DFT-LDA run on Na2LiCoH6 (Fm-3m), (110) surface, 4.9 Å film finished: theoretical direct gap E_g,dir = 1.939 eV
DFT (PBEsol) run on Na2PdH6 (Fm-3m, #225) finished: harmonic mean of the directional hole effective masses = 0.940 m₀, Voigt–Reuss–Hill shear modulus = 15.93 GPa, Hill Young's modulus E_H = 39.02 GPa, c11 = 42.84 GPa, c12 = 14.02 GPa
r2SCAN meta-GGA run on NbW2 (Cmmm), (100) surface, 9.6 Å film finished: theoretical E_g = 0.0 eV
HSEsol run on Ti2Co3Ni (R-3m, #166), Zr on the Ti site, site fraction 1/8 finished: DOS spin polarization near E_F = -19.79 %, total spin moment per cell = 9.719 μ_B, largest on-site spin moment = 1.906 μ_B
r2SCAN meta-GGA run on In4P3Sb (R3m, #160), neutral vacant P site (site 3 of 3), 32-site supercell finished: average outward breathing displacement of the defect's nearest neighbours = -0.334 Å, largest atomic shift in the host crystal = 1.243 Å
r2SCAN+D3(BJ)-ATM run on Sr3Au2Sn2 (C2/m, #12) finished: density of states N(E) averaged over approximately E_F ± 0.2 eV = 0.410 states/eV per atom
DFT (PBEsol) run on In2ScAgPd2 (I4mm, #107) finished: density of states N(E) averaged over approximately E_F ± 0.4 eV = 0.345 states/eV per atom, In2ScPd3–In2ScAg3 mixing energy (P4/mmm endmembers as reference) = -5.843 meV atom⁻¹
r2SCAN+SOC run on In5Ga3As4Sb4 (P1), neutral As-on-Ga antisite (site 2 of 3), 32-atom cell, from the pure elements (remark: doubtful: it includes the strain energy of another functional's geometry) finished: defect formation energy = 1.5 eV
HISS run on Pb5HgTe6(010) surface (C2/m, #12), 20.3 Å thick film finished: IP = 5.0 eV
r2SCAN meta-GGA run on HfNbTi2O8 (Cmmm) finished: density of states N(E) averaged over approximately E_F ± 0.4 eV = 0.336 states/eV per atom, DOS spin polarization near E_F = 57.42 %, largest on-site spin moment = 0.305 μ_B
r2SCAN meta-GGA run on Ga3Bi(10-10) surface (P6_3/mmc, #194), 17.1 Å thick film finished: E_vac − E_F = 4.1 eV
r2SCAN meta-GGA run on Zn4SiGe3As8 (C2, #5) finished: density of states N(E) averaged over approximately E_F ± 0.4 eV = 0.085 states/eV per atom, ZnGeAs2–ZnSiAs2 mixing energy (Ama2 endmembers as reference) = 3.433 meV atom⁻¹